First-principles data

Within r²SCAN, HfZrPd4Al2 (#187) is found to have a per-atom electron population of the occupied Hf(5d) states of 2.7, a hafnium 5d band centre (filled states only, Fermi level at zero) of -2.61 eV, a per-atom electron population of the occupied Zr(4d) states of 2.8, a zirconium 4d band centre (filled states only, Fermi level at zero) of -2.38 eV, a per-atom electron population of the occupied Pd(4d) states of 9.2 and a palladium 4d band centre (filled states only, Fermi level at zero) of -3.86 eV. Within r²SCAN, Ta4Al5 (#139) is found to have a plasma frequency of 4.01 eV, a root-mean-square Fermi velocity of 5.36 ×10⁵ m/s, a ρλ of 17.5 ×10⁻¹⁶ Ω m², a lowest Drude plasma frequency of 3.46 eV, a maximum plasma energy ħω_p of 4.94 eV and a product of resistivity and electron mean free path along the most favourable axis of 12.2 ×10⁻¹⁶ Ω m². Within r²SCAN, ordered BaSn0.5Ge0.5 (#38) is found to have a per-atom electron population of the occupied Ge(4s) states of 1.6, a germanium 4s band centre (filled states only, Fermi level at zero) of -8.13 eV, a per-atom electron population of the occupied Ge(4p) states of 3.6 and a germanium 4p band centre (filled states only, Fermi level at zero) of -1.97 eV. Sc3CuSi2 (Pnma) was studied in r²SCAN, where its per-atom electron population of the occupied Sc(3d) states equals 1.8, its scandium 3d band centre (filled states only, Fermi level at zero) equals -1.76 eV, its per-atom electron population of the occupied Cu(3d) states equals 9.6, its copper 3d band centre (filled states only, Fermi level at zero) equals -3.91 eV, its per-atom electron population of the occupied Si(3p) states equals 3.5 and its silicon 3p band centre (filled states only, Fermi level at zero) equals -2.52 eV. Cm4BCl5 (C2/m) was studied in r2SCAN+rVV10, where its net magnetisation equals 0.00 μB per formula unit. V2CuAl (#123) was studied in r²SCAN, where its Im ε_inter at ħω = 0.5 eV equals 41, its Im ε_inter at ħω = 0.75 eV equals 21, its Im ε_inter at ħω = 1 eV equals 22, its Im ε_inter at ħω = 1.25 eV equals 16, its Im ε_inter at ħω = 1.5 eV equals 18 and its Im ε_inter at ħω = 2 eV equals 23. Within r²SCAN, MgCo2Ga2 (#127) is found to have an Im ε_inter at ħω = 0.5 eV of 29, an Im ε_inter at ħω = 0.75 eV of 26, an Im ε_inter at ħω = 1 eV of 28, an Im ε_inter at ħω = 1.25 eV of 34, an Im ε_inter at ħω = 1.5 eV of 30 and an Im ε_inter at ħω = 2 eV of 22. Within r²SCAN, ZnGeAsP (#9) is found to have an electron effective mass m* along a direction tilted 14° from the reciprocal axis a* of 0.17 m0, an effective mass of electrons along the crystallographic b axis of 0.20 m0 and an electron effective mass along a direction 14° from [001] of 0.42 m0. Within r²SCAN, ZrCo4Ni (#216) is found to have a magnetic polarization J of 1.01 T and a spin polarization at E_F of -67 %. FeVTe4 (#31) was studied in r2SCAN+rVV10, where its iron 3d density of states at the Fermi energy per eV per iron atom equals 0.42, its vanadium 3d density of states at the Fermi energy per eV per vanadium atom equals 0.69, its tellurium 5s density of states at the Fermi energy per eV per tellurium atom equals 0.007 and its tellurium 5p density of states at the Fermi energy per eV per tellurium atom equals 0.27. In2CrF8 (C2/m) was studied in r2SCAN+U (remark: elastically unstable), where its elastic modulus c11 equals 187 GPa, its elastic modulus c12 equals 66.4 GPa, its elastic modulus c13 equals 82.1 GPa, its elastic modulus c22 equals 179 GPa, its elastic modulus c23 equals 41.0 GPa and its elastic modulus c33 equals 85.6 GPa. Within r²SCAN, NbAuGaAl (#47) is found to have an avg. Bader charge (Nb) of 0.64 e, an avg. Bader charge (Au) of -1.59 e, an avg. Bader charge (Ga) of -0.15 e and an avg. Bader charge (Al) of 1.11 e. RbFe3P3O8F6 (#15) was studied in HSE06, where its theoretical band gap E_g equals 3.83 eV. ordered Au3Ga0.5Al1.5 (#11) was studied in r²SCAN, where its per-atom electron population of the occupied Au(5d) states equals 9.6, its gold 5d band centre (filled states only, Fermi level at zero) equals -5.25 eV, its per-atom electron population of the occupied Ga(4s) states equals 1.4, its gallium 4s band centre (filled states only, Fermi level at zero) equals -6.43 eV, its per-atom electron population of the occupied Ga(4p) states equals 2.3 and its gallium 4p band centre (filled states only, Fermi level at zero) equals -4.28 eV. Within r2SCAN+rVV10 shifted to the HSE06 gap, CsScNpS5 (#63) is found to have a n(0) of 2.40, an ε_inf of 5.77, an index of refraction at 589 nm of 2.69, a double refraction at long wavelengths of 0.161, a birefringence at a wavelength of 589 nm of 0.398 and a direct absorption edge (α = 1 μm⁻¹) of 2.01 eV. Within r²SCAN, YAg5Al2 (#71) is found to have a mean atomic volume of 19.0 Å³/atom. CoRh9Pt2 (P4/mmm) was studied in r²SCAN, where its N(E_F) with SOC equals 1.20 per eV per atom and its E_coh with spin-orbit coupling equals 5.20 eV/atom. Na3TbY2Te6 (#12) was studied in r2SCAN+rVV10 shifted to the HSE06 gap, where its RI (λ = 589 nm, ⊥ ab plane) equals 2.72, its index of refraction along b at a wavelength of 589 nm equals 3.01 and its index of refraction for a-polarized light (589 nm) equals 3.01. V3C (#59) was studied in r²SCAN, where its absorption cross section per unit volume of a small sphere in water from 400 to 700 nm equals 10 μm²/μm³ and its absorption cross section per unit volume of a small sphere in water from 700 to 1350 nm equals 3.7 μm²/μm³. Ru2As3 (#12) was studied in r²SCAN, where its avg. Bader charge (Ru) equals 0.03 e and its avg. Bader charge (As) equals -0.02 e. Within r²SCAN, Ni2Rh (#63) is found to have a lightness (L*) of 87, a CIE a* of 1, a CIELAB yellow-blue coordinate b* of 0.00 and a C*_ab of 1. Within r²SCAN, C12H11ClFeO (P21) is found to have a r2SCAN band gap without spin-orbit coupling of 2.44 eV. Within r²SCAN, Sc3Mg2Ni2 (#65) is found to have a Θ_CW of 80 K and a magnon energy bandwidth of 183 meV. Within r²SCAN, Ba2BiV3O11 (#14) is found to have an elastic modulus c11 of 120 GPa, an elastic modulus c12 of 42.1 GPa, an elastic modulus c13 of 33.6 GPa, an elastic modulus c22 of 148 GPa, an elastic modulus c23 of 42.6 GPa and an elastic modulus c33 of 82.9 GPa. Within r2SCAN shifted to the HSE06 gap, SrZnBe2F8 (#12) is found to have an index of refraction along b at a wavelength of 589 nm of 1.39, a refractive index at 589 nm for light polarized almost perpendicular to the bc plane of 1.40 and a RI at 589 nm (5° from the c axis) of 1.41. Rh2SbTe (#187) was studied in r²SCAN (remark: metallic, and in good metals electrons carry most of the heat), where its ratio of bulk modulus to shear modulus equals 2.83, its longitudinal sound velocity equals 4.68 km s⁻¹, its sound velocity v_T (shear mode) equals 2.29 km s⁻¹, its Debye velocity equals 2.58 km s⁻¹, its θ_D equals 285 K and its glass limit of κ_lat equals 0.71 W/m·K. Fe2Co8Ni (C2/m) was studied in r²SCAN, where its DOS(E_F) equals 0.65 per eV per atom. Within r²SCAN, Ti3Pd4Au2 (#2) is found to have a DOS(E_F) of 0.52 per eV per atom. Sc2RuRh (#123) was studied in r²SCAN, where its nearest-neighbour Sc–Ru distance equals 2.75 Å and its nearest-neighbour Sc–Rh distance equals 2.79 Å. Within r²SCAN, Ba2MgTaO6 (Fm-3m) is found to have a reflectance (λ = 450 nm) of 9 %, a reflectance (λ = 550 nm) of 8 %, a reflectance (λ = 633 nm) of 5 % and a reflectance (λ = 650 nm) of 5 %. Sr3Cu4Ge4 (#71) was studied in r²SCAN, where its ρλ along the worst axis equals 29.4 ×10⁻¹⁶ Ω m². Within r²SCAN, FeRh3Al4 (#123) is found to have an iron 3d density of states at the Fermi energy per eV per iron atom of 0.31, a rhodium 4d density of states at the Fermi energy per eV per rhodium atom of 0.16 and an aluminum 3p density of states at the Fermi energy per eV per aluminum atom of 0.074.